formula & symmetry & system & method & result \\
\hline
LiVO$_{2}$ & #166 & (11$\bar{2}$0) facet, 5.5 Å slab & AM05 & surface energy σ 1.31 J m-2 \\
MgCdSn$_{2}$O$_{6}$ & #146 & - & SevenNet-0 (machine-learned potential) & transverse sound velocity v$_{t}$ of the polycrystalline aggregate 2.976 km s⁻¹; Debye temperature from elastic constants 427.4 K \\